Computed values

Formula; Case; Theory; Remark; Result
clean W(110); "reaction HfCp(NMe2)3 → C11H22HfN3* + H* (by C-H scission; HfCp(NMe2)3 = (cyclopentadienyl)tris(dimethylamido)hafnium) at a full inhibitor layer of aniline (bound by aniline → C6H6N* + ½ H2; 2.7 per nm²), simulation cell cross-section 1.48 nm²"; optB88-vdW//r2SCAN+rVV10; "not checked against measurements; a product has no bond to the surface, and might desorb"; adsorbed-product state energy with respect to the isolated reactants -0.15 eV
amorphous SiO₂ with 4.1 OH/nm² after O-H* + Ru(cymene)(chd) → O-Ru(cymene)(chd·H)*; reaction Ru(cymene)(chd·H)* + H2 → Ru(chd·H)(H2)* + cymene (with further changes of bonds), simulation cell cross-section 1.45 nm²; r2SCAN+rVV10; "not checked against measurements; one patch of a glass that a learned potential made; other bonds change too; the precursor's own reaction is doubtful; the slab has a lower form"; "adsorbed-product state energy with respect to the isolated reactants 0.70 eV; reaction energy from the separated reactants to the separated products 1.68 eV; ΔE_des (gaseous product) 0.98 eV"